DFT results

fluorite calcium difluoride, Ni interstitial (Ni(i)) | HSE06 hybrid DFT (remark: a lower state may be missing; less sure for a partly filled d or f shell; the carriers may be the host's own; a charge may not be stable; the host's gap may be too narrow; this method missed its lab check) | (3+/2+) defect level above the top of the valence band: 0.53 eV | (3+/2+) defect level below the bottom of the conduction band: 8.91 eV
ordered Sc0.125Al0.875N in No. 8, Ti substitutional on Sc (Ti(Sc)), alloy with ordered site occupancies | HSE06 hybrid DFT (remark: less sure for a partly filled d or f shell; the host's gap may be too narrow; this method missed its lab check) | (+/0) defect level above the top of the valence band: 3.84 eV | donor ionization energy (+/0): 1.54 eV | acceptor ionization energy (0/−): 5.14 eV | (0/−) defect level below the bottom of the conduction band: 0.23 eV
3C-SiC in F-43m, W on C's site | HSE06 hybrid DFT (remark: spin-orbit coupling matters here, and is left out; less sure for a partly filled d or f shell) | (2+/+) defect level above the top of the valence band: 1.35 eV | (2+/+) defect level below the bottom of the conduction band: 0.88 eV | (+/0) defect level above the top of the valence band: 1.86 eV | donor ionization energy (+/0): 0.36 eV [observed: SiC (4H, P63mc): defect level below the conduction band = 1.45 eV (for W, deep donor (+/0), approximate optical photoionization threshold, photo-induced absorption threshold)]
an extra Pb atom in amorphous Al2O3, mean over cells' lowest sites | PBEsol on r²SCAN geometries (remark: not checked against measurements; a learned potential made the glass; this method may prefer other sites; inside a band) | (4+/2+) defect level above the top of the valence band: -0.54 eV
magnesium aluminium oxide spinel, C substitutional on Al (C(Al)) | G0W0 from r²SCAN + r²SCAN relaxation energies (remark: the host's gap may be too narrow; not converged with the cell's size; not checked against measurements) | (+/0) defect level above the top of the valence band: 4.95 eV | acceptor ionization energy (0/−): 5.48 eV
alpha-diarsenic triselenide, Zn interstitial (Zn(i)) | r²SCAN+rVV10 with HSE06 band edges (remark: a lower state may be missing) | (2+/0) defect level above the top of the valence band: 1.18 eV | (2+/0) defect level below the bottom of the conduction band: 0.81 eV
wurtzite GaN in P63mc, B on Ga's site next to F on N's site, in its lowest form at each charge | DD-r²SCAN (remark: its two charges lie on unlike sites or axes; not checked against measurements) | (2+/0) defect level above the top of the valence band: 3.01 eV | pressure derivative of the (+2/0) level position above the valence-band maximum: -9 meV/GPa | linear pressure coefficient of E_CBM − ε(+2/0): 47 meV/GPa
CuAu-I ordered As$_2$GaIn in P$\bar{4}$m2, tetragonal, technetium-on-gallium substitution, net spin 1 μB at charge +1 and 0 μB at charge 0 | DD-r²SCAN | (+/0) defect level above the top of the valence band: 0.33 eV | donor ionization energy (+/0): 0.32 eV